DFT results

The reaction HfCp(NMe2)3 → C11H22HfN3* + H* (by C-H scission, on the surface's metal atoms; HfCp(NMe2)3 = (cyclopentadienyl)tris(dimethylamido)hafnium) on tungsten (110) surface with an ordered (2×1) oxygen adlayer in three-fold hollows at half-monolayer coverage (1.13 nm² cell) was studied in optB88-vdW//r²SCAN+rVV10 (remark: r2SCAN+rVV10 missed its lab check on barriers; crowded by its periodic images), where its activation barrier from the adsorbed state equals 1.07 eV and its energy of the transition state with respect to the separated reactants equals -0.69 eV.